Q: What does mBJ give for YSc<sub>2</sub>Al<sub>3</sub>N<sub>6</sub> [Amm2]?
A: The harmonic mean of the directional hole effective masses is 0.536 m₀.